{"formula": "ordered In0.25Ga0.75P0.375As0.625", "sg": "#1", "case": "point defect In_Ga^0 (site 3 of 6), 32-atom cell, μi = μi(pure element)", "xc": "r²SCAN", "formation enthalpy [eV]": 0.4}